DFT results

Task: estimate the PBEsol+D3(BJ) result for the Al1 Ga2 P2 Sb1 (010) surface in Cm (film thickness 4.0 Å) (remark: doubtful: it includes the strain energy of another functional's geometry).
Answer: surface energy γ 0.85 J/m^2